| crystal | case | method | remark | ⁶⁷Zn quadrupole coupling C_Q (eQV_zz/h) [MHz] |
|---|---|---|---|---|
| underdense amorphous InGaZnO4 of density 5.53 g/cm³ | Zn atom (bonded to 4 O; 3.97 Å from the defect) at an O vacancy (charge +2; the missing O was bonded to 1 In, 1 Ga and 2 Zn; nearest metals Ga at 2.4 Å, In at 2.5 Å, Zn at 2.5 Å, Zn at 2.8 Å and Ga at 3.2 Å) | HSE06 on r2SCAN geometries | such values missed their lab check; a learned potential made the glass; the sign means little, as η is near 1 | 16.4 |